Computed values

Formula & Symmetry & Method & Result \\
\hline
Ru2CrAl & P4/mmm & DFT (r2SCAN) & interband ε2 at 0.5 eV 53; interband ε2 at 0.75 eV 34; interband ε2 at 1 eV 36; interband ε2 at 1.25 eV 37; interband ε2 at 1.5 eV 35; interband ε2 at 2 eV 30 \\
filled skutterudite BaRu4As12 & - & DFT (r2SCAN) & interband ε2 at 0.5 eV 40; interband ε2 at 0.75 eV 22; interband ε2 at 1 eV 10; interband ε2 at 1.25 eV 9.3; interband ε2 at 1.5 eV 6.9; interband ε2 at 2 eV 5.4 \\
Zr2Sb & I4/mmm & DFT (r2SCAN) & interband ε2 at 0.5 eV 45; interband ε2 at 0.75 eV 36; interband ε2 at 1 eV 32; interband ε2 at 1.25 eV 27; interband ε2 at 1.5 eV 28; interband ε2 at 2 eV 15 \\
V6IrAs & Pm-3 & DFT (r2SCAN) & interband ε2 at 0.5 eV 82; interband ε2 at 0.75 eV 46; interband ε2 at 1 eV 53; interband ε2 at 1.25 eV 55; interband ε2 at 1.5 eV 57; interband ε2 at 2 eV 35 \\
La2PtAl6Ge4 & R-3m & DFT (r2SCAN) & interband ε2 at 0.5 eV 10; interband ε2 at 0.75 eV 16; interband ε2 at 1 eV 18; interband ε2 at 1.25 eV 15; interband ε2 at 1.5 eV 15; interband ε2 at 2 eV 22 \\
Ag12Zn3Ga & P4/mmm & DFT (r2SCAN) & interband ε2 at 3 eV 2.5; interband ε2 at 5 eV 3.9 \\
La2IrGa10 & I4/mmm & DFT (r2SCAN) & interband ε2 at 3 eV 17; interband ε2 at 5 eV 8.6 \\
Ca2Pt5Au5 & Pmmm & DFT (r2SCAN) & interband ε2 at 3 eV 11; interband ε2 at 5 eV 5.0 \\
Pt5PbSi & P4/mmm & DFT (r2SCAN) & interband ε2 at 3 eV 17; interband ε2 at 5 eV 7.7 \\
La3Ni2Ag4 & C2/m & DFT (r2SCAN) & interband ε2 at 0.5 eV 64; interband ε2 at 0.75 eV 47; interband ε2 at 1 eV 36; interband ε2 at 1.25 eV 26; interband ε2 at 1.5 eV 22; interband ε2 at 2 eV 16 \\
TaRu2Zn & P4/mmm & DFT (r2SCAN) & interband ε2 at 3 eV 28; interband ε2 at 5 eV 11 \\
Hf3NbB4 & Amm2 & DFT (r2SCAN) & interband ε2 at 0.5 eV 18; interband ε2 at 0.75 eV 15; interband ε2 at 1 eV 13; interband ε2 at 1.25 eV 13; interband ε2 at 1.5 eV 13; interband ε2 at 2 eV 18 \\